First-principles data

| Compound | Space group | Case | Method | Remark | Result |
|---|---|---|---|---|---|
| clean, 2×1-reconstructed (001) face of silicon | - | band of the wag of GeH2 bonded to Ge (one mode per cell) at the reacting site after the step Ge2H6(g) → Ge2H5* + H* (at neighbouring atoms of two dimers in one row (bare Si and bare Si)), 2.4 nm² surface cell | r²SCAN+rVV10 | not checked against measurements; this method's intensities are noisy on Si and Ge, and weak ones by twofold or more; the product may have lower forms | IR intensity per cell from the dynamic dipole normal to the surface 22 km/mol |
| amorphous In-Ga-Zn oxide (In:Ga:Zn = 1:1:2) | - | In atom (with a share of the trapped electrons; neighbours O at 2.07, 2.10 and 2.30 Å; nearest metal In at 2.78 Å; 3.05 Å from the defect) at an O vacancy holding one H (charge -1; as H on metal; the missing O was bonded to 3 In and 1 Zn; nearest metals Zn at 1.9 Å, In at 2.2 Å, In at 2.6 Å, In at 3.1 Å and Zn at 3.7 Å) | r2SCAN meta-GGA | not checked against measurements; a learned potential made the glass; metals trap two of the electrons, and in HSE06 such forms are almost never as stable as charge +1; includes a lasting rearrangement of the glass; without the cell's charged background, about 0.2 eV higher per unit of positive charge; with the core hole its sign may differ | initial-state In 1s core-level shift (CLS) from the mean In binding energy in the defect-free film 0.46 eV; initial-state indium 1s core-electron binding energy minus that of the same atom without the defect 0.25 eV |
| amorphous form of InGaZnO$_{4}$ | - | In atom (bonded to 6 O; 2.75 Å from the defect) at interstitial H (charge -1; as a hydroxyl; nearest metals Zn at 2.5 Å, Ga at 2.7 Å, Zn at 2.7 Å, In at 2.8 Å and Zn at 2.8 Å) | r2SCAN meta-GGA | not checked against measurements; a learned potential made the glass; metals trap two of the electrons, and in HSE06 such forms are almost never as stable as charge +1; includes a lasting rearrangement of the glass; without the cell's charged background, about 0.2 eV higher per unit of positive charge; with the core hole its sign may differ | initial-state In 1s core-level shift (CLS) from the mean In binding energy in the defect-free film -0.07 eV; initial-state indium 1s core-electron binding energy minus that of the same atom without the defect 0.32 eV |
| the reaction MoF5* + B* → MoF4* + BF* on Mo(110) precovered with 23.2 B per nm² | - | 1.12 nm² cell | RPBE//rev-vdW-DF2 | the barrier may be too high, as the path starts above the reactants' lowest state; only an estimate, as no saddle converged | ΔE$_{TS}$ relative to the clean surface (gas-phase reference for both) 0.95 eV |
| gas-phase electron-impact dissociative ionization SiF$_{3}$(NH$_{3}$) + e⁻ → NH$_{3}$⁺ + SiF$_{3}$ + 2e⁻ | - | - | CCSD(T)//ωB97X-D3(BJ) | not checked against measurements | E$_{th}$ (thermochemical, 0 K) 10.53 eV |
| hydrogen-free a-SiOC containing 9 at.% carbon (Si$_{42}$C$_{10}$O$_{64}$ cell) | - | one NH3 molecule | rev-vdW-DF2 on r²SCAN+rVV10 geometries | not checked against measurements; the glass is a bond-switching model; for the intact gas, which may also react with the glass | solution energy at the most stable site (relative to the free gas, negative if bound, median of 5 cells) -1.07 eV |
| amorphous In-Ga-Zn oxide (In:Ga:Zn = 5:1:3) | - | O atom (bonded to 4 In at 2.15 to 2.30 Å), defect-free, quenched sample 1 | HSE06 on r²SCAN geometries | such values missed their lab check; a learned potential made the glass | C_Q(¹⁷O) 2.78 MHz |
| a-InGaZnO (In:Ga:Zn = 3:1:2) | - | In atom (bonded to 5 O; 3.65 Å from the defect) at interstitial H (charge -1; as a hydroxyl; nearest metals Ga at 2.4 Å, In at 2.6 Å, In at 2.7 Å, Zn at 3.3 Å and In at 3.6 Å) | r2SCAN meta-GGA | not checked against measurements; a learned potential made the glass; it may ionize in a larger cell; metals trap two of the electrons, and in HSE06 such forms are almost never as stable as charge +1; without the cell's charged background, about 0.2 eV higher per unit of positive charge; with the core hole its sign may differ | initial-state In 1s core-level shift (CLS) from the mean In binding energy in the defect-free film -0.52 eV; initial-state indium 1s core-electron binding energy minus that of the same atom without the defect -0.06 eV |
| aqueous half-reaction [Cu(NO2)(H2O)5]⁺ + e⁻ ⇌ [Cu(NO2)(H2O)3] + 2 H2O | - | ligand, in any protonation state: nitrite | ωB97M-V/C-PCM//B3LYP-D4 with no outer waters and a literature proton hydration energy | the same calculation in ωB97M-V/SMD missed its lab check | standard half-cell reduction potential versus SHE 0.68 V |
| pristine Cu(111) | - | diethyl sulfide adsorbed, surface cell area 0.88 nm² | r²SCAN+rVV10 | - | non-dissociative adsorption energy (negative if bound) -1.26 eV |
| a-SiO$_{2}$ surface at a coverage of 4.1 OH/nm² | - | band of the bend of OH bonded to Si (mixed with the rock of CH3 bonded to N; the higher in wavenumber of 2 such; 2 modes per cell) at the reacting site before the step O-H* + O-Hf(C5H5)(NMe2)2* → (O)2Hf(C5H5)(NMe2)* + HNMe2 (earlier: HfCp(NMe2)3 binds at O-H and loses NMe2 as HNMe2), 1.5 nm² surface cell | r²SCAN+rVV10 | such values missed their lab check in r2SCAN+rVV10; one small patch, and a learned potential made the glass | intensity-weighted average harmonic wavenumber 1144 cm^-1 |
| the reaction SiClOCH(CH3)2* → SiOCH(CH3)2* + Cl* on Si-terminated C49-TiSi2(021) (axes a < c < b) | - | - | RPBE//rev-vdW-DF2 | the surface itself rearranges; the barrier may be too low, as DFT didn't follow the whole path | E$_{TS}$ − E$_{IS}$, with the adsorbed reactant as initial state 0.48 eV |
| Al_i in amorphous Al$_{2}$SiO$_{5}$ | - | ε$_{F}$ = E$_{g}$/2, referenced to the VBM | HSE06 on r²SCAN geometries | not checked against measurements; a learned potential made the glass | q of the most stable charge state 3 e |
| pre-reaction complex of the gas-phase protolysis TiCl$_{4}$ + (CH$_{3}$)$_{3}$CNH$_{2}$ → Ti((CH$_{3}$)$_{3}$CNH)Cl$_{3}$ + HCl | - | singlet state | ωB97X-D3(BJ) | - | length of the Ti–Cl bond that is cleaved in the reaction 2.21 angstrom; Ti–Cl Mayer BO (bond cleaved in the reaction) 1.09; length of the H–N bond that is cleaved in the reaction 1.02 angstrom; H–N Mayer BO (bond cleaved in the reaction) 0.95; d(Ti–N) for the bond formed by the reaction 2.31 angstrom; Ti-N Mayer bond order (bond formed by the reaction) 0.42 |
| conversion of HF and SiF$_{2}$(OH)(CH$_{2}$SiH$_{3}$) to SiH$_{3}$(CH$_{3}$) and SiF$_{3}$(OH) in an aqueous medium | - | in pure water, 1 M undissociated molecules, continuum solvation only | LC-ωPBE-D3(BJ)/SMD//B3LYP-D4 | checked against only a few measurements; the continuum hydrates HF too weakly | Δ$_{r}$G(25 °C) -100.4 kJ/mol |
| t-phase HfO$_{2}$ (space group P42/nmc) with 12.5 cation% Lu and 12.5 cation% Ta | - | unstressed, disorder represented by a single Hf$_{24}$Lu$_{4}$Ta$_{4}$O$_{64}$ quasirandom cell | HSE06 on r²SCAN+rVV10 geometries | the same calculation in r2SCAN+rVV10 missed its lab check | energy above the polar orthorhombic phase (Pca2_1) 31.5 meV per formula unit |
| MoOI$_{2}$ adspecies on the Si termination of Mo$_{3}$Si(110) | - | - | rev-vdW-DF2 | - | ΔZPE of adsorption 0.03 eV; total net Bader charge summed over the adsorbate atoms -1.41 e; work function shift on adsorption at 1 adsorbate per 1.35 nm² 0.22 eV; largest harmonic frequency of the adsorbed species 519 cm^-1 |
| Si$_{0.5}$Ge$_{0.5}$(100)-(2×1) slab whose dimer atoms each carry one H | - | C atom (in C4H9O; bonded to 2 H, O and C) of reacted butanal (turned into C4H9O (with H from the slab, on Si)), areal coverage of 0.82 per square nanometer | r²SCAN on r²SCAN+rVV10 geometries | one random arrangement of the alloy; other products may be lower | Bader atomic charge q(C) in the electronic ground state 0.55 e; Bader charge on C in the core-hole state, including the charge of the hole -0.58 e; change in adsorbate Bader electron population from the ground state to the core-hole state (overestimates electron transfer) 0.17 |
| the gas-phase reaction Hf(MeCp)(OiPr)3 → Hf(MeCp)(OH)(OiPr)2 + propene | - | - | r²SCAN-D4//PBE0-D3(BJ) | not checked against measurements | one-step activation enthalpy at 298 K 239.4 kJ/mol |
| β-ZrF$_{4}$(100) surface | - | reaction ZrCl4* → Zr vacancy + ZrCl4(g) at a top Zr atom (originally bonded to 6 F), 1.54 nm² supercell | r²SCAN+rVV10 | not checked against measurements; a state may be metastable | energy to desorb the etch product 2.24 eV |
| hydroxylated monoclinic ZrO2(-111), with 4.5 bridging OH per nm² | - | reaction MoCl5 → MoCl4* + Cl* at a full inhibitor layer of aniline (bound by aniline + OH* → C6H6N* + H2O; 2.3 per nm²), less one molecule per cell,, 1.33 nm² cell | rev-vdW-DF2//r²SCAN+rVV10 | not checked against measurements | transition-state level, with the zero of energy at the separated reactants -1.57 eV; activation barrier relative to the adsorbed state 0.49 eV; shift of the transition-state energy by the inhibitor, inhibited less uninhibited surface, each at its best site 0.91 eV; reaction energy from the separated reactants to the adsorbed products -2.22 eV |
| GaAs | F-43m | Tl on Ga's site at the extrinsic stacking fault on (111), charge 0 | HSE06 on r²SCAN geometries (VASP) | not checked against measurements | E$_{seg}$ at the site nearest the fault plane, negative for binding 0.002 eV; ΔE$_{seg}$ (most favorable site near the fault, negative = segregation favored) -0.030 eV |
| Mo in place of one Si atom 4.5 Å below the Si-terminated hexagonal MoSi2(10-11) surface | - | - | rev-vdW-DF2 | - | vertical offset of Mo above the highest atoms of the clean substrate -4.53 angstrom; Δr(Mo) relative to the lattice site 0.07 angstrom; d(Mo–nearest Mo) 2.61 angstrom; distance between Mo and the closest Si atom 2.63 angstrom; q$_{Bader}$(Mo) 0.29 e; largest host-lattice atomic displacement u$_{max}$ 0.10 angstrom |
| aqueous cleavage of the B-O bond of B(OH)2-OPO(OH)2 (a cluster model of borophosphosilicate glass) by acid hydrolysis with H3O⁺ | - | explicit solvation by 3 further H2O, 1 mol dm⁻³ etchant, by an associative mechanism | ωB97M-V/SMD//B3LYP-D4 | this method missed its lab check; the change with temperature is unreliable; probably too high, as the hydronium must stay beside the bond | largest free energy barrier at 80 °C measured from the reactants or any preceding minimum 57.0 kJ/mol; log10(k$_{Eyring}$/s⁻¹) per bond at 80 °C with 1 mol/L etchant 4.4; largest free energy barrier at 160 °C measured from the reactants or any preceding minimum 74.9 kJ/mol; log10(k$_{Eyring}$/s⁻¹) per bond at 160 °C with 1 mol/L etchant 3.9 |